Simulation summary

CsP2H3O6 (P-1), Si_P (site 2 of 2), on 1 of 4 sublattice sites; r2SCAN; total spin moment ms of the cell: 1 Bohr magnetons; largest on-site spin moment: 0.116 Bohr magnetons
ZrMn6AlSn5 (P-6m2), Zr_Sn (q = 0) (site 1 of 4), 39-atom host supercell; r2SCAN (remark: doubtful); total spin moment ms of the cell: 41.05 Bohr magnetons